compound	symmetry	case	method	result
chalcopyrite CuBSe2	I-42d	-	r²SCAN	energy of formation -0.18 eV/atom
Fe8O9	P-1	-	r²SCAN+U	free path beyond which half of the heat is carried at 300 K by the Boltzmann equation in r2SCAN+U 29.9 nm; share of the heat-carrying phonons' scattering that is by four-phonon collisions at 300 K by the Boltzmann equation in r2SCAN+U 4.9 %; share of the lattice thermal conductivity in r2SCAN+U at 300 K that is left in grains of 50 nm 64 %
Be2GeS4	I-42m	temperature: 300	r²SCAN+rVV10	lattice thermal conductivity along c at 300 K by the Boltzmann equation in r2SCAN 29.64 W/(m K)
NiSn2	Fm-3m	(111) surface, no spin	r²SCAN	work function 4.33 eV